Calculated properties

[rMS-RPBEl] CdGeIn4O8 in R3m: volume per atom = 14 Å^3/atom
[DFT-LDA] In4Sb3Bi in Amm2: volume per atom = 35 Å^3/atom
[PET-OMAD-S (machine-learned potential)] Zn2CdSe2Te in P3m1: volume per atom = 26 Å^3/atom
[DFT-LDA] AlSc2N3 in Immm: volume per atom = 10 Å^3/atom